crystal, space group, system, theory, remark, smallest-magnitude ¹⁹F HFC tensor principal component [MHz], intermediate-magnitude principal value of the ¹⁹F hyperfine tensor [MHz], largest-magnitude principal value of the ¹⁹F hyperfine tensor [MHz], AFC^core(¹⁹F) [MHz]
HfO2, Pca21, "F on O's site next to Zr on Hf's site, charge 0, spin 1/2, on the O site with 3 Hf at a mean 2.10 Å, about C1 symmetry, nucleus: F with 1 Zr at 2.21 Å, 2 Hf at 2.24 to 2.26 Å and 1 O at 2.45 Å, part of the defect, 2.21 Å from the atom with the most spin", HSE06 hybrid DFT, the electron may be partly the host's own; in a test radical the isotropic part was over 25% off the all-electron value, -12.0, -13.3, 13.7, -2.02